1. rubidium silver bismuth chloride (Rb2AgBiCl6) (I4/m, no. 87): r²SCAN+rVV10 electron effective mass m* 0.55 mₑ